First-principles data

crystal & symmetry & system & functional & remark & surface formation energy [J/m2] \\
\hline
Hf3Au2CuAl3 & P-62m & (10-10) surface, 17.5 Å film & LDA & doubtful: it includes the strain energy of another functional's geometry & 2.34 \\
intermetallic Sc4FeBi & C2/c & (001) face, 10.3 Å film & mBEEF & doubtful: it includes the strain energy of another functional's geometry & 1.29 \\
SrNi2Si2N & I4/mmm & (100) face, 9.5 Å film & r²SCAN & - & 1.56 \\
hafnium tantalum niobium carbide HfTa2Nb2C5 & C2/m & (001) face, 10.0 Å film & r²SCAN+SOC & doubtful: it includes the strain energy of another functional's geometry & 2.64 \\
CaRh2GaGe & P4/nmm & (100) surface, 6.2 Å film & PET-OMAD-S (machine-learned potential) & - & 1.29 \\
intermetallic Ti5Rh4Pt & P4/mmm & (110) face, 8.2 Å film & r²SCAN+SOC & doubtful: it includes the strain energy of another functional's geometry & 2.06 \\
intermetallic V8Au & I4/mmm & (110) face, 18.8 Å film & HSE06 & doubtful: it includes the strain energy of another functional's geometry & 3.27 \\
indium gallium antimonide InGa2Sb3 & Cmc21 & (110) face, 13.0 Å film & r²SCAN & - & 0.43 \\
rubidium niobium chloride Rb2NbCl6 & Fm-3m & (111) face, 11.5 Å film & r²SCAN & - & 0.09 \\
Na6CdGe2 & C2/m & (010) surface, 7.8 Å film & HSE12s & doubtful: it includes the strain energy of another functional's geometry & 0.45 \\
Rb2PdF3Cl & Amm2 & (110) surface, 5.3 Å film & r²SCAN+SOC & doubtful: it includes the strain energy of another functional's geometry & 0.26 \\
ordered Mg0.4Cd0.6Te & Imm2 & (100) face, 9.2 Å film & WC & doubtful: it includes the strain energy of another functional's geometry & 0.34 \\
RhPt3 & P4/mmm & (110) surface, 3.9 Å film & r²SCAN & - & 2.17 \\
Ag3O4 & P21/c & (010) surface, 9.2 Å film & PBEsol & - & 1.07 \\
Sc2Rh6B & Fm-3m & (111) surface, 4.6 Å film & MACE-MPA-0 (machine-learned potential) & - & 1.87 \\
PdPtGe & I-4m2 & (100) surface, 6.0 Å film & PET-MAD-S 1.6 (machine-learned potential) & - & 1.35 \\